Calculated properties

- Ti15Mo6Al7 (space group R-3): PBEsol bulk modulus K 152 GPa
- Fe5LaP3 (space group #99): r²SCAN bulk modulus K 100 GPa
- Mn3MoC (space group #221): r²SCAN bulk modulus K 201 GPa
- NiBi6Sr5O12Br6 (space group #38): r2SCAN+rVV10 bulk modulus K 49 GPa
- NbAcO4 (space group #13): r²SCAN bulk modulus K 130 GPa
- WTi2B2C2 (space group #187): r²SCAN bulk modulus K 290 GPa
- MoFeF6 (space group #13): r2SCAN+U bulk modulus K 49 GPa
- NiBO2 (space group #122): r2SCAN+U bulk modulus K 225 GPa
- In2BaGe6As2 (space group #166): r²SCAN bulk modulus K 58 GPa
- MnBiO2F (space group #8): r2SCAN+rVV10 bulk modulus K 58 GPa
- Ta3Hf4 (space group #191): r²SCAN bulk modulus K 135 GPa
- CrNdS3 (space group #62): r²SCAN bulk modulus K 94 GPa
- AlB3N4 (space group #215): r²SCAN bulk modulus K 321 GPa
- V2SiO4 (space group Imma): r²SCAN bulk modulus K 188 GPa
- A15 W3Si: r²SCAN bulk modulus K 298 GPa
- Ni2Hf3Si3 (space group #63): r²SCAN bulk modulus K 179 GPa
- Cu3Co2 (space group #166): r²SCAN bulk modulus K 183 GPa
- boron monoxide (space group #58): r2SCAN+rVV10 bulk modulus K 60 GPa
- GaBe2La2Ge (space group #186): r²SCAN bulk modulus K 75 GPa
- Co3Ge (space group #71): r²SCAN bulk modulus K 187 GPa
- BiSe2 (space group C2/m): r2SCAN+rVV10 bulk modulus K 32 GPa
- NiN2O2F4 (space group #14): r2SCAN+rVV10 bulk modulus K 46 GPa
- antimony sulphoiodide (space group #62): r²SCAN bulk modulus K 14 GPa
- copper diselenide (space group #1): r2SCAN+rVV10 bulk modulus K 54 GPa
- TcMoBa2O6 (space group #123): r²SCAN bulk modulus K 184 GPa
- CoLi3H6 (space group #12): r²SCAN bulk modulus K 50 GPa
- AlZn2Au6Ag (space group #99): r2SCAN+rVV10 bulk modulus K 145 GPa
- TiFeSb (space group F-43m): r²SCAN bulk modulus K 102 GPa
- Ni5Sr10O19 (space group #71): r²SCAN bulk modulus K 122 GPa
- ilmenite-type potassium metaantimonate: r²SCAN bulk modulus K 77 GPa
- ZrAl2O5 (space group #55): r²SCAN bulk modulus K 217 GPa
- Pd3CoSc4Sb4 (space group #215): r²SCAN bulk modulus K 107 GPa